compound  symmetry  system  method  computed smallest direct gap [eV]
rhombohedral HgZn$_2$S$_2$Se  R3m, rhombohedral  (11$\bar{2}$0) facet, d$_{slab}$ = 9.8 Å  vdW-DF3-opt1  1.090